* ZnAl<sub>2</sub>SnSb<sub>4</sub> (No. 82), H in an interstitial position (H<sub>i</sub>): r2SCAN+rVV10, against HSE06's band edges E<sub>C</sub> − E<sub>D</sub> 0.36 eV, acceptor ionization energy ΔE<sub>A</sub> from the valence band edge 0.48 eV, depth of the deepest CTL from the closest band edge 0.36 eV, ΔE<sub>form</sub>(H_i, q = +1) at the VBM 1.32 eV
* MgBeSe<sub>2</sub> (No. 122), As at the Se position (As<sub>Se</sub>): r2SCAN, against HSE06's band edges E<sub>C</sub> − E<sub>D</sub> 2.86 eV, acceptor ionization energy ΔE<sub>A</sub> from the valence band edge 1.42 eV, depth of the deepest CTL from the closest band edge 1.42 eV, photon energy at the acceptor emission maximum 1.79 eV, classical energy barrier to non-radiative capture at the defect 1.82 eV
* CuAlTe2 (P-4m2), interstitial H: r2SCAN, against HSE06's band edges E<sub>C</sub> − E<sub>D</sub> 1.14 eV, acceptor ionization energy ΔE<sub>A</sub> from the valence band edge 0.49 eV, depth of the deepest CTL from the closest band edge 0.49 eV, ΔE<sub>form</sub>(H_i, q = +1) at the VBM 1.36 eV
* ScIn<sub>5</sub>GaAl<sub>5</sub>TeS<sub>17</sub> (No. 1), Be at the Al position (Be<sub>Al</sub>): r2SCAN, against HSE06's band edges E<sub>C</sub> − E<sub>D</sub> 2.35 eV, depth of the deepest CTL from the closest band edge 0.58 eV, depth of the impurity acceptor level above the top of the valence band 0.58 eV
* Zn<sub>2</sub>SnSiAs<sub>4</sub> (No. 82), H in an interstitial position (H<sub>i</sub>): r2SCAN, against HSE06's band edges E<sub>C</sub> − E<sub>D</sub> 0.60 eV, acceptor ionization energy ΔE<sub>A</sub> from the valence band edge 0.76 eV, depth of the deepest CTL from the closest band edge 0.60 eV, ΔE<sub>form</sub>(H_i, q = +1) at the VBM 1.08 eV
* NaCuHgHfO4 (P2/c), Ni on Cu's site: r2SCAN, against HSE06's band edges E<sub>C</sub> − E<sub>D</sub> 2.25 eV, acceptor ionization energy ΔE<sub>A</sub> from the valence band edge 2.30 eV, depth of the deepest CTL from the closest band edge 0.87 eV, photon energy at the acceptor emission maximum 1.89 eV, classical energy barrier to non-radiative capture at the defect 2.43 eV
* CaCd3S4 (Pm-3m), interstitial H: a hydrogen-like model (on r2SCAN's band mass) (remark: a hydrogen-like estimate) E<sub>C</sub> − E<sub>D</sub> 0.00 eV, depth of the deepest CTL from the closest band edge 0.00 eV
* Sr4GeTe2 (I-42d), Te vacancy: r2SCAN+rVV10, against HSE06's band edges E<sub>C</sub> − E<sub>D</sub> 0.96 eV, depth of the deepest CTL from the closest band edge 0.59 eV
* delta-Y<sub>2</sub>Si<sub>2</sub>O<sub>7</sub> (No. 62), N at the O position (N<sub>O</sub>): r2SCAN, against HSE06's band edges E<sub>C</sub> − E<sub>D</sub> 6.08 eV, ionisation energy E<sub>A</sub> of the nitrogen acceptor measured from the valence-band edge 2.74 eV, depth of the deepest CTL from the closest band edge 2.74 eV
* tetragonal BeHgTe2 (I-42d), H_i: r2SCAN+rVV10, against HSE06's band edges E<sub>C</sub> − E<sub>D</sub> 1.09 eV, acceptor ionization energy ΔE<sub>A</sub> from the valence band edge 0.54 eV, depth of the deepest CTL from the closest band edge 0.54 eV, ΔE<sub>form</sub>(H_i, q = +1) at the VBM 1.17 eV
* HfZrO<sub>2</sub>S<sub>2</sub> (No. 4), Te at the S position (Te<sub>S</sub>): r2SCAN, against HSE06's band edges E<sub>C</sub> − E<sub>D</sub> 3.10 eV, depth of the deepest CTL from the closest band edge 0.54 eV, defect-related photoluminescence (PL) peak energy 2.61 eV, classical energy barrier to non-radiative capture at the defect 3.47 eV
* KDyO2 (R-3m), N on O's site: r2SCAN, against HSE06's band edges (remark: 4f levels left out) E<sub>C</sub> − E<sub>D</sub> 4.12 eV, depth of the impurity acceptor level above the top of the valence band 2.42 eV, depth of the deepest CTL from the closest band edge 2.42 eV